Simulation summary

PW91 run on La4Hf3TiO14 in R-3m finished: excess enthalpy over a mechanical mixture of Fd-3m La2Ti2O7 and Fd-3m La2Hf2O7 = 2.363 meV/atom